First-principles data

formula	symmetry	case	functional	interatomic distance of the most elongated Be-Te neighbor pair at 0% applied shear strain [Å]	interatomic distance of the most elongated Be-Te neighbor pair at 1.4% applied shear strain [Å]	interatomic distance of the most elongated Be-Te neighbor pair at 3.5% applied shear strain [Å]	interatomic distance of the most elongated Be-Te neighbor pair at 7% applied shear strain [Å]	interatomic distance of the most elongated Be-Te neighbor pair at 10.5% applied shear strain [Å]	interatomic distance of the most elongated Be-Te neighbor pair at 14% applied shear strain [Å]
BeTe (beryllium telluride)	F-43m	under (111)[11-2] shear, all other stress components relaxed	DFT (r2SCAN)	2.452	2.452	2.454	2.458	2.465	2.474